Computed values

β-silicon nitride
functional: PW91
computed band gap: 4.30 eV
observed: Si3N4 (amorphous): band gap 5.0 eV (298 K)

orthorhombic PdPtCo2 in Pmmm, No. 47
functional: SevenNet-0 (machine-learned potential)
bulk modulus K: 190 GPa

wurtzite cadmium sulphide
functional: PBE+D3(BJ)
remark: doubtful: it includes the strain energy of another functional's geometry
heat of formation: -0.68 eV per atom
observed: formation enthalpy -144 kJ/mol (298 K)

monoclinic Si2COS in Cc, No. 9
functional: SevenNet-l3i5 (machine-learned potential)
G_Hill: 41.77 GPa
VRH-averaged elastic modulus E: 100.0 GPa
isotropic Poisson ratio (VRH): 0.197
isotropic aggregate VP: 6.864 km/s
polycrystalline shear wave velocity: 4.216 km/s
θD from the mean sound velocity: 544.9 K

monoclinic SnGeSi14 in Cm, No. 8
functional: GGA-PBEsol
ρ_calc: 2.897 g/cm³
nearest-neighbor distance averaged over all atoms: 2.363 Å
lattice parameter a: 12.83 Å
lattice parameter b: 7.763 Å
lattice parameter c: 9.295 Å
angle β between the conventional lattice vectors a and c: 133.6 °

hexagonal tantalum monocarbide in P63mc, No. 186, neutral C interstitial, 36-atom cell, Ta-rich
functional: GGA-PBE
remark: doubtful: it includes the strain energy of another functional's geometry
formation enthalpy: 2.01 eV

cubic TaK2AsO6 in Fm-3m, No. 225
functional: r²SCAN
heat of formation: -2.17 eV per atom

trigonal B6N3As2P in P31m, No. 157
functional: GGA-PBE
heat of formation: 0.04 eV per atom